DFT results

TaV₂W₃ (Amm2, no. 38), lattice fixed to that of TaNb₂W₃ / r2SCAN meta-GGA / near-Fermi-level density of states (DOS, window half-width ≈ 0.2 eV) 0.946 states/eV per atom / direction-averaged ρλ 7.717 10⁻¹⁶ Ω m²